Computed values

Ge dangling bond (backed by two Ge and one Si) with N in place of the Ge near the interface of SiO2 on relaxed Si0.25Ge0.75(001), 0.5 angstroms inside the Si0.25Ge0.75 from interface 2
functional: r²SCAN
remark: one site in one model; not checked against measurements
passivation reaction energy (negative if exothermic) exchanging atoms with N2 molecules and Ge (Fermi level at mid-gap of Si0.25Ge0.75): 0.53 eV